| Compound | Symmetry | Case | Theory | Remark | Result |
|---|---|---|---|---|---|
| orthorhombic ordered CdS0.625Se0.125Te0.25 | Pmm2 | - | HLE16 | - | theoretical maximum gap around the Fermi energy 1.667 eV; theoretical HOMO-LUMO gap 1.667 eV |
| hexagonal Na3Ca3InP4 | P63mc | neutral missing P atom (4-fold site), 44-atom cell, from the pure elements | HSE06 | doubtful: it includes the strain energy of another functional's geometry | ΔEf 3.38 eV |
| In2PAs | Pca21 | - | PBEsol | - | ΔEf -0.10 eV per atom |
| (110) tetragonal RhCo surface | P4mm | 7.4 Å film | BEEF-vdW | - | workfunction 5.06 eV |
| CoSn | - | (10-10)-oriented film, about 10 Å thick, with Pb for the outermost Sn | PBEsol | - | mean distance to the closest neighbouring atom 2.496 Å; thickness between the outermost atoms 8.736 Å; separation between a replacement atom and the closest atom in the rest of the thin film 2.566 Å |
| tetragonal Zr4RhGe | I422 | Nb incorporated on the Zr sublattice, 1 in 16 | HSE06 | - | DOS within ~0.4 eV of EF 0.736 states/eV per atom |
| trigonal tantalum disilicide (TaSi2) | P3112 | Pd incorporated on the Ta sublattice, 1 in 9 | HSE06 | - | DOS within ~0.4 eV of EF 0.239 states/eV per atom |
| tetragonal NaAgAl2Se4 | I-4 | - | r2SCAN | - | polycrystalline transverse sound velocity 1.814 km s⁻¹; Debye temperature ΘD from the average sound velocity 206.7 K |
| hafnium disulfide (HfS2) | - | nanosheet | WC | - | ionization potential (IP) 6.42 eV |
| rhombohedral Sc4PdZnGa2 | R-3m | - | r2SCAN | - | ΔEf -0.69 eV per atom |
| Co2Ag2Cu | - | (001)-oriented film, about 11 Å thick (on the ordered crystal's own axes), with In for the outermost Ag | HSE06 | - | workfunction 4.15 eV |
| (110) tetragonal RbK2H2F surface | I4/mmm | 11.2 Å film | HSE06 | - | theoretical energy gap 3.70 eV |